First-principles data

We ran DFT-HSE06 on CuNi$_2$InSb (#156) and found that its calculated E$_g$ is 0.00 eV. When Cr$_3$N (#182) (-4.5% biaxial strain in (0001), no Poisson relaxation) is calculated with PBEsol+DMFT, the calculated E$_g$ is 0.00 eV.